Simulation summary

When neutral Va_Ge in LaCu₂Ge₂ [I4/mmm] (pure-element reservoirs, 25-atom supercell) is calculated with DFT-LDA (remark: doubtful: it includes the strain energy of another functional's geometry), the formation enthalpy is 2.54 eV.

When neutral Va_Ti in BaCaTi₂O₆ [Amm2] (pure-element reservoirs, 30-atom supercell) is calculated with r2SCAN meta-GGA, the formation enthalpy is 12.81 eV.

We ran PBE+D3(BJ) on neutral Va_S (site 2 of 3) in WMo₃S₆Se₂ [P-6m2] (pure-element reservoirs, 36-atom supercell) and found that its formation enthalpy is 3.34 eV.

We ran PET-MAD-S 1.6 (machine-learned potential) on a neutral As-on-P antisite in InGa2PAs2 [Imm2] (30-atom cell, from the pure elements) and found that its formation enthalpy is 0.06 eV.

When a neutral Ge vacancy (6-fold site) in TiReGe [P31m] (27-atom cell, from the pure elements) is calculated with PET-MAD-S 1.6 (machine-learned potential), the formation enthalpy is 2.80 eV.

We ran MACE-MPA-0 (machine-learned potential) on a neutral W-on-Zr antisite in ZrW2 [Fd-3m] (24-atom cell, W-rich) and found that its formation enthalpy is 1.38 eV.

We ran SevenNet-0 (machine-learned potential) on neutral Va_N (site 1 of 2) in β-silicon nitride (28-site supercell, μ_Si at the Si-rich limit) and found that its formation enthalpy is 3.42 eV.

When neutral Va_Ti in TiSi (titanium monosilicide) [Cmmm] ((010) biaxial strain ε = +0.8%, 32-atom cell, Si-rich limit) is calculated with PET-OMat-S (machine-learned potential), the formation enthalpy is 0.35 eV.

We ran GGA-PBEsol on neutral Cuᵢ in Ga₅AlN₆ [Cm] (pure-element reservoirs, 36-atom supercell) and found that its formation enthalpy is 5.85 eV.

We ran GGA-PBEsol on a neutral N vacancy (site 1 of 2) in beta-Ge3N4 [P63/m] (28-atom cell, Ge-rich) and found that its formation enthalpy is 2.31 eV.

When a neutral Hf vacancy (next to 3 N) in Hf4Al2CN [P-3m1] (32-atom cell, from the pure elements) is calculated with SevenNet-0 (machine-learned potential), the formation enthalpy is 2.78 eV.

When neutral Va_S in Cu₂Ga₂SSe₃ [C2] (pure-element reservoirs, 32-atom supercell) is calculated with PET-OMAD-S (machine-learned potential), the formation enthalpy is 2.69 eV.

When a neutral Si-on-Pd antisite in Pt3Pd3GeSi2 [P31m] (27-atom cell, from the pure elements) is calculated with r2SCAN meta-GGA (remark: doubtful: it includes the strain energy of another functional's geometry), the formation enthalpy is 1.76 eV.

We ran GGA-PBE on a neutral O interstitial in Ti2Al5 [R-3m] (28-atom cell, Ti-rich) (remark: doubtful: it includes the strain energy of another functional's geometry) and found that its formation enthalpy is -5.24 eV.

When neutral Va_Te (next to 3 Ge and 3 Te) in GeSb₂Te₄ (GST124) [R-3m] (pure-element reservoirs, 28-atom supercell) is calculated with GGA-PBEsol, the formation enthalpy is 1.00 eV.

We ran GGA-PBE on neutral Hfᵢ in HfZr₄C₂N₃ [C2/m] (pure-element reservoirs, 30-atom supercell) and found that its formation enthalpy is 8.82 eV.

When neutral Va_Ti (site 3 of 3) in Ti₃MoSi₄ [Pmmm] ((010) biaxial strain ε = -1.5% (indexed on the ordered crystal's axes), 32 atoms per cell, elemental reference states) is calculated with PET-MAD-S 1.6 (machine-learned potential), the formation enthalpy is 1.72 eV.

When neutral Sc_Y (site 1 of 2) in Y₂Sc₂InN₅ [R3m] (pure-element reservoirs, 30-atom supercell) is calculated with GGA-PBEsol, the formation enthalpy is -0.36 eV.

We ran GGA-PBEsol on neutral W_Al (site 3 of 4) in Ti₂WAl₉ [P4/mmm] (pure-element reservoirs, 24-atom supercell) and found that its formation enthalpy is 0.34 eV.

When neutral Va_Se in PtSeTe [P3m1] (pure-element reservoirs, 27-atom supercell) is calculated with GGA-PBE (remark: doubtful: it includes the strain energy of another functional's geometry), the formation enthalpy is 1.56 eV.

When neutral Cᵢ in MnFe₃ [Pm-3m] (32-site supercell, μ_Fe at the Fe-rich limit) is calculated with PET-OMat-S (machine-learned potential), the formation enthalpy is 0.28 eV.

We ran DFT-LDA on neutral Va_Zr (site 2 of 2) in ZrC (zirconium carbide) [R3m] (28-site supercell, μ_C at the C-rich limit) (remark: doubtful: it includes the strain energy of another functional's geometry) and found that its formation enthalpy is 5.57 eV.

When a neutral Co-on-Ti antisite in TiCoGe2Si2 [R3m] (24-atom cell, from the pure elements) is calculated with GGA-PBE, the formation enthalpy is 1.63 eV.

We ran vdW-DF-cx on neutral Va_W (site 1 of 4) in W₄Se₇Te [Cm] (pure-element reservoirs, 24-atom supercell) (remark: doubtful: it includes the strain energy of another functional's geometry) and found that its formation enthalpy is 4.20 eV.

We ran PET-OMAD-S (machine-learned potential) on neutral Al_Zn in ZnAl [R-3m] (50-site supercell, μ_Zn at the Zn-rich limit) and found that its formation enthalpy is 0.00 eV.

When neutral Va_Br in a sheet of Ca₂CuO₂Br₂ (pure-element reservoirs, 28-atom supercell) is calculated with PET-OMAD-S (machine-learned potential), the formation enthalpy is 2.39 eV.

We ran PET-OMat-S (machine-learned potential) on neutral Va_Si in Ge₂SiN₄ [I-42d] (pure-element reservoirs, 28-atom supercell) and found that its formation enthalpy is 10.08 eV.

We ran r2SCAN meta-GGA on neutral Hf_Ti in Hf₂ZrTiO₈ [I-4] (pure-element reservoirs, 48-atom supercell) (remark: doubtful) and found that its formation enthalpy is -0.97 eV.

When neutral Va_Mo (site 1 of 2) in TaWMo₂P₄ [Amm2] (pure-element reservoirs, 24-atom supercell) is calculated with PET-OMat-S (machine-learned potential), the formation enthalpy is 2.34 eV.

When neutral Va_Al (site 1 of 2) in MgAl₃B₈ [Pmmm] (pure-element reservoirs, 48-atom supercell) is calculated with GGA-PBE (remark: doubtful: it includes the strain energy of another functional's geometry), the formation enthalpy is 0.65 eV.

We ran GGA-PBEsol on neutral Li_Pb in Li₂MgPb [P6₃/mmc] (pure-element reservoirs, 24-atom supercell) and found that its formation enthalpy is 1.80 eV.

We ran GGA-PBE on a neutral O vacancy (next to 2 Ta and 1 W) in WTaO4 [P-421m] (24-atom cell, from the pure elements) (remark: doubtful: the cell isn't fully relaxed) and found that its formation enthalpy is 5.66 eV.